Computed values

* La6Se3Sn2Te (C2/m, No. 12): r2SCAN+rVV10 mean Bader charge (La) 1.54 e, mean Bader charge (Sn) -1.77 e, mean Bader charge (Te) -1.38 e, mean Bader charge (Se) -1.45 e